DFT results

[r²SCAN+U] FeWO4 in Pbcn: Fe 3d orbital occupancy per atom = 6.1, normalized first moment of the occupied Fe 3d projected density of states about the VBM = -3.24 eV, W 5d orbital occupancy per atom = 3.0, normalized first moment of the occupied W 5d projected density of states about the VBM = -5.99 eV, O 2p orbital occupancy per atom = 4.9, normalized first moment of the occupied O 2p projected density of states about the VBM = -4.40 eV
[r2SCAN meta-GGA] TiGeSi in C2/c: reflectance at 450 nm = 50 %, reflectance at 550 nm = 50 %, reflectance at 633 nm = 51 %, reflectance at 650 nm = 51 %
[r²SCAN+U] Mg2FeTeO6 in P1: second-order elastic constant C11 = 271 GPa, second-order elastic constant C12 = 121 GPa, second-order elastic constant C13 = 99.6 GPa, second-order elastic constant C22 = 255 GPa, second-order elastic constant C23 = 92.6 GPa, second-order elastic constant C33 = 244 GPa
[r2SCAN meta-GGA] Mg3NbPt4 in P4/mmm: minimum Mg–Pt interatomic distance = 2.72 Å, minimum Nb–Pt interatomic distance = 2.81 Å
[r2SCAN meta-GGA] V2CrGa in P42/mmc: maximum sphere-projected spin moment = 2.66 μB
[r2SCAN meta-GGA] SrSnS2F in P4/nmm (remark: metallic, and in good metals electrons carry most of the heat): B/G = 2.23, longitudinal sound velocity = 4.38 km/s, speed of sound (transverse waves) = 2.32 km/s, v_m = 2.59 km/s, Debye temperature (Θ_D) = 278 K, minimum lattice contribution to the thermal conductivity = 0.65 W/m-K
[r²SCAN+rVV10] C10H8I3N2Sb in P-1: average Bader volume per N atom = 14.3 Å^3, average Bader volume per H atom = 6.4 Å^3, average Bader volume per Sb atom = 22.4 Å^3, average Bader volume per C atom = 10.6 Å^3, average Bader volume per I atom = 50.1 Å^3
[r2SCAN meta-GGA] corundum (Al2O3): shear modulus = 165 GPa, Young's modulus (Y) = 407 GPa, Poisson's coefficient ν = 0.24, mass density = 3.99 g/cm^3, inverse volume compressibility = 256 GPa, elastic anisotropy (universal index) = 0.14 [experiment: shear modulus = 152 GPa (corundum, ceramic, 99.5% purity), Young's modulus = 390 GPa (99.5% Al2O3 ceramic), Poisson's ratio = 0.22 (α (corundum), 293 K), density = 3.9 g/cm³ (trigonal), bulk modulus = 250 GPa (ceramic, 293 K, 99.8% Al2O3, 0.2% MgO, 96% dense)]
[r2SCAN meta-GGA] Al10Si2O19 in Pm: energy separation ΔE to the next valence band = 0.32 eV
[r²SCAN+rVV10] K6H4S in Cmcm: average Bader charge of K = 0.78 e, average Bader charge of H = -0.78 e, average Bader charge of S = -1.53 e
[r2SCAN meta-GGA] Mg2NiRh2PdZn2 in P-4m2: Zn 3d orbital occupancy per atom = 10, zinc 3d band centre (filled states only, Fermi level at zero) = -6.82 eV
[r²SCAN+rVV10] Tl2PaCl7 in C2/c: Tl 6s orbital occupancy per atom = 1.9, normalized first moment of the occupied Tl 6s projected density of states about the VBM = -2.72 eV, Tl 6p orbital occupancy per atom = 0.7, Pa 6d orbital occupancy per atom = 2.5, Pa 5f orbital occupancy per atom = 1.5, normalized first moment of the occupied Pa 5f projected density of states about the VBM = -1.49 eV
[r²SCAN+rVV10] C20H14ClNO3 in P-1: abs(C_Q) for Cl = 68.4 MHz, highest zero-field quadrupole resonance frequency of the Cl nuclei = 34.3 MHz
[r2SCAN meta-GGA] Tl2BeF4 in Pnma: second-order elastic constant C11 = 50.5 GPa, second-order elastic constant C12 = 32.1 GPa, second-order elastic constant C13 = 30.9 GPa, second-order elastic constant C22 = 53.4 GPa, second-order elastic constant C23 = 24.7 GPa, second-order elastic constant C33 = 32.4 GPa
[r²SCAN + spin-orbit coupling] Na3GaB4O9 in P21/m: spin splitting ΔE_VB = 0.00 meV, linear-in-k valence-band spin-splitting parameter = 0.00 eV Å, conduction-band spin splitting = 0.00 meV, spin-splitting strength α in the conduction band = 0.00 eV Å
[r2SCAN meta-GGA] MnRh5Ir2 in I4/mmm (remark: metallic, and in good metals electrons carry most of the heat): B/G = 1.69, longitudinal sound velocity = 5.74 km/s, speed of sound (transverse waves) = 3.30 km/s, v_m = 3.67 km/s, Debye temperature (Θ_D) = 454 K, minimum lattice contribution to the thermal conductivity = 1.2 W/m-K
[r2SCAN meta-GGA] BaCaCuSi3 in Fmmm: Ba 5d partial density of states at the Fermi level per eV per Ba atom = 0.18, Ca 3d partial density of states at the Fermi level per eV per Ca atom = 0.16, Cu 3d partial density of states at the Fermi level per eV per Cu atom = 0.045, Si 3p partial density of states at the Fermi level per eV per Si atom = 0.15
[r2SCAN meta-GGA] YCr2Al20 in Fd-3m: Y 4d orbital occupancy per atom = 2.5, yttrium 4d band centre (filled states only, Fermi level at zero) = -3.00 eV, Cr 3d orbital occupancy per atom = 5.6, chromium 3d band centre (filled states only, Fermi level at zero) = -2.26 eV, Al 3p orbital occupancy per atom = 2.1, aluminum 3p band centre (filled states only, Fermi level at zero) = -4.43 eV
[r2SCAN meta-GGA] AgCuCr4Se8 in F-43m: average Bader charge of Ag = 0.36 e, average Bader charge of Cu = 0.52 e, average Bader charge of Cr = 1.24 e, average Bader charge of Se = -0.73 e
[r2SCAN meta-GGA] Ba2Sr3Sn4 in P21/c: DOS(E_F) = 0.89 per eV per atom
[r2SCAN meta-GGA] TiTa4W3 in Pmmm: average Bader charge of Ti = 1.05 e, average Bader charge of Ta = 0.40 e, average Bader charge of W = -0.89 e
[r2SCAN meta-GGA] La2YIr9 in R-3m: bare Drude plasma energy = 2.99 eV, minimum unscreened plasma energy over polarizations = 2.93 eV, −ε_1/ε_2 at 633 nm = 0.21, absorptance averaged over the solar spectrum in the opaque limit = 37 %, luminous transmittance T_lum for a 10 nm thin film = 17 %, spectral width of the indefinite-permittivity range = 0.00 eV
[r²SCAN+U] BaBi2CoO2(PO4)2 in P21/c: E_above_hull = 0.0 meV/atom, mass density = 6.30 g/cm^3, formation energy E_f calculated with spin–orbit coupling (SOC) = -2.239 eV per atom
[r2SCAN meta-GGA] Na2MnV2S6 in C2/m: magnetic moment per atom = 0.64 μB per atom